{"formula": "Rb3IrF6", "sg": "C2/m", "xc": "r2SCAN", "me* [m₀]": 4.50}
{"formula": "K3Pr2HoSe6", "sg": "C2/m, No. 12", "xc": "r²SCAN+rVV10", "me* [m₀]": 0.54}
{"formula": "LaTaN3", "sg": "C2/m", "xc": "r2SCAN", "me* [m₀]": 1.20}
{"formula": "K3Cr(CO3)(PO4)", "sg": "P21/m, No. 11", "xc": "r²SCAN+U", "me* [m₀]": 2.00}
{"formula": "Cs2CO3", "sg": "P21/c, No. 14", "xc": "r2SCAN", "me* [m₀]": 0.58}
{"formula": "EuInI3", "sg": "Cmcm", "xc": "r²SCAN+rVV10", "me* [m₀]": 0.51}
{"formula": "Na3MoO3F3", "sg": "R3, No. 146", "xc": "r2SCAN", "me* [m₀]": 3.50}
{"formula": "YBS3", "sg": "P21/c", "xc": "r2SCAN", "me* [m₀]": 1.10}